First-principles data

[r²SCAN] Ti3Ba4O10 (Fmm2) (remark: signs depend on the cell's orientation): electronic term of the EO tensor element r33 = -2.22 pm/V, electronic term of the EO tensor element r51 = -0.47 pm/V, electronic term of the EO tensor element r13 = -0.45 pm/V, electronic term of the EO tensor element r42 = -1.08 pm/V, electronic term of the EO tensor element r23 = -1.02 pm/V
[r2SCAN + SOC] Cu2Al2TeSe3 (C2): intrinsic thermopower at 900 K with a scattering rate proportional to the density of states = -741 μV K⁻¹
[r²SCAN] CrThS3 (Pnma) (remark: without LO-TO splitting): top zone-centre optical mode = 356 cm⁻¹
[r²SCAN] RhSc3O6 (R-3), T = 600 K: phononic part of the thermal conductivity = 7.6 W/(m·K), lattice contribution to thermal conductivity in the isotopically pure limit = 7.6 W/(m·K), phonon thermal conductivity for a grain size of 100 nm = 5.5 W/(m·K), thermal diffusivity due to phonons = 2.3 mm²/s, constant-volume volumetric heat capacity ρc_v = 3.30 MJ/(m³ K), Cv-weighted anharmonic phonon linewidth as % of frequency = 2.3
[r2SCAN+rVV10 and r2SCAN] potassium tetrathiovanadate(V) (Pnma): position of the strongest infrared absorption band = 487 cm⁻¹, integrated molar absorption coefficient of the strongest IR band = 507 km/mol, infrared intensity sum = 1903 km/mol, highest polar LO phonon frequency = 517 cm⁻¹
[r²SCAN] BaSi6N8 (Imm2): vibrational free energy F_vib at T = 50 K = 104 meV/atom, vibrational free energy F_vib at T = 100 K = 103 meV/atom, vibrational free energy F_vib at T = 200 K = 98 meV/atom, vibrational free energy F_vib at T = 298 K = 88 meV/atom, vibrational free energy F_vib at T = 600 K = 29 meV/atom, vibrational free energy F_vib at T = 1000 K = -99 meV/atom
[r2SCAN + SOC] Cu2CdSiS4 (Pmn21), holes: thermopower at 300 K for a doping level of 1e+18 cm⁻³ = 542 μV K⁻¹, thermopower at 300 K for a doping level of 1e+19 cm⁻³ = 347 μV K⁻¹, thermopower at 300 K for a doping level of 1e+20 cm⁻³ = 176 μV K⁻¹, thermopower at 300 K for a doping level of 1e+21 cm⁻³ = 83 μV K⁻¹
[r2SCAN+rVV10] stannite-type ZnCu2SiTe4: thermal pressure slope ∂Pth/∂T along a at 300 K = 1.6 MPa/K, temperature derivative of thermal pressure in the b direction at 300 K = 1.6 MPa/K, thermal pressure coefficient along the c axis at 300 K = 1.7 MPa/K
[r²SCAN] CrY6Si2S14 (P1): rms vibrational amplitude of Y in the a direction at 298 K = 0.096 angstrom, root mean square displacement (RMSD) of Y along the crystallographic b axis at 298 K = 0.085 angstrom, √⟨u_c²⟩ of Y at 298 K = 0.086 angstrom, rms vibrational amplitude of Cr in the a direction at 298 K = 0.109 angstrom, root mean square displacement (RMSD) of Cr along the crystallographic b axis at 298 K = 0.079 angstrom, √⟨u_c²⟩ of Cr at 298 K = 0.090 angstrom
[r²SCAN] InFeLa3S7 (P6_3), T = 300 K: median heat-carrier MFP = 17 nm, median vg (heat carriers) = 2.0 km/s, median relaxation time of heat-carrying phonons = 7.5 ps
[HSE] epsilon-indium monoselenide, Se 3d5/2 level: VBM-referenced binding energy (BE) = 53.10 eV
[r2SCAN+U] MnCoLaSr2O7 (Cm) (remark: without LO-TO splitting): top zone-centre optical mode = 614 cm⁻¹